Simulation summary

BeSnPAs [I212121] was studied in PBEsol, where its electron effective mass equals 0.30 m_e.
Cs2Al2P2S [C2/m] was studied in PBEsol, where its electron effective mass equals 0.40 m_e.
CdCaSrAsP [#36] was studied in LAK, where its electron effective mass equals 0.39 m_e.
CdPbSe2 [#160] was studied in rVV10, where its electron effective mass equals 0.12 m_e.
ZnCaBaAs2 [#36] was studied in r2SCAN, where its electron effective mass equals 0.31 m_e.
Within r2SCAN, Mg2Sr4SbAs3 [#8] (remark: doubtful) is found to have an electron effective mass of 0.35 m_e.
Within OFR2, Ca3SrSe8 [#3] (remark: doubtful) is found to have an electron effective mass of 0.14 m_e.
Within PBEsol, AsSO3F [#11] is found to have an electron effective mass of 1.04 m_e.